Formula, Symmetry, Theory, Lowest optical phonon frequency at Γ (imaginary shown as negative) [cm^-1]
wurtzite GaAs, P63mc, PBE, 56.28
Ga3P2Sb, P3m1, PBE, 46.38